First-principles data

| compound | case | functional | remark | stored defect energy after relaxation [eV] |
|---|---|---|---|---|
| Si3N4 | knocked-on silicon atom, β-Si3N4 structure, bonded to 4 N, 182-atom cell at 0 K, kicked about 3° off [10-10], 51° from pointing at a bonded neighbour, on a line that passes 1.1 Å from the Si atom 2.8 Å ahead, one trajectory after a recoil of 35.7 eV | PBEsol on r2SCAN geometries | not checked against measurements | 12.99 |